When Nowotny–Juza LiCdAs is calculated with r2SCAN meta-GGA, the max. longitudinal piezo coefficient e is 0.01 C/m², the longitudinal piezoelectric d constant maximised over direction is 0.1 pC/N, the largest shear piezoelectric modulus d is 0.2 pC/N, the magnitude of the hydrostatic piezoelectric strain constant is 0.0 pC/N, the maximum longitudinal piezoelectric voltage coefficient is 0.6 mV m/N and the largest squared electromechanical coupling coefficient for thickness vibration is 0.0 %.